* the gas-phase ion-pair formation e⁻ + C2N2 → NCC⁻ + N⁺ + e⁻, parent molecule: cyanogen: ωB97M-V//ωB97X-D3(BJ) (remark: not checked against measurements) thermodynamic threshold energy at 0 K 20.33 eV
* AlN(10-10), with one OH on each top Al and one H on each top N, after replacing 2.2 OH per nm² by F, reaction OH(surface) + 1/2 F2(g) → F(surface) + 1/2 O2(g) + 1/2 H2(g), surface unit cell of 0.93 nm²: RPBE//r2SCAN+rVV10 (remark: not checked against measurements; the starting surface has a lower form) mean reaction energy between zero coverage and this coverage -0.86 eV